{"compound": "YNi4Si6", "space_group": "I-42m", "method": "HSE12s", "theoretical band gap [eV]": 0.0}